[a mean-field microkinetic model on r2SCAN+rVV10//rev-vdW-DF2 (worse than guessing on published processes)] thermal ALD of CoSi2 on Co/Si-terminated CoSi2(110) from Co(Me-amd)2, then SiH4, doses: 10 Pa for 2 s then 100 Pa for 10 s, with 5 s purges, Me-amd: N,N'-dimethylacetamidinate (remark: this model missed its lab check; the model has no sink for the precursor's carbon, so any that stays limits growth; the precursor may be bound too weakly, as this method favours another spin; no growth of CoSi2, with solid Si3N4 favoured; that may be false, as this functional puts deposition too far uphill): net areal density of Co atoms added per cycle at 100 °C = 0.00 atoms/nm², net areal density of Si atoms added per cycle at 100 °C = 0.00 atoms/nm²